{"compound": "monoclinic lithium titanium nitride (LiTiN3)", "space_group": "C2/m", "system": "element: N", "method": "r2SCAN, with a core hole", "mean E_B(N 1s) with the core hole included [eV]": 397.36, "ΔE_B of N 1s (max − min over sites) [eV]": 7.52}